Computed values

| compound | space group | functional | formation energy [eV/atom] |
|---|---|---|---|
| Al2CoFeMn2Rh2 | P-4m2 | PET-OMat-S (machine-learned potential) | -0.45 |